Calculated properties

[DFT (r2SCAN)] Al3C3Lu [P63/mmc, No. 194]: volume = 12 Å³ per atom
[r²SCAN+rVV10] Ge2O6Ti [P42/mnm, No. 136]: volume = 10 Å³ per atom